Calculated properties

Crystal & Symmetry & Case & Theory & Remark & Result \\
\hline
NiCuAl3 & #160 & neutral vacant aluminum site (next to 6 Al, 3 Cu and 3 Ni), 35-atom supercell, elemental reference states & HSE06 & doubtful: it includes the strain energy of another functional's geometry & formation energy 1.61 eV \\
BaSi2 & #191 & cesium on the barium site, x_Cs = 4.17% & r2SCAN & - & lattice constant a 4.110 Å; lattice constant c 5.163 Å; mean distance from the doped site to its 12 nearest neighbours 3.595 Å; change in volume per atom 0.526 % \\
BaSrSH2 & #12 & - & WC & - & volume 22.6 Å³/atom \\
Ge4SSe3 & #4 & antimony on the germanium site (site 4 of 4), site fraction 1/16 & optB86b-vdW & doubtful: it includes the strain energy of another functional's geometry & substitution energy 0.74 eV \\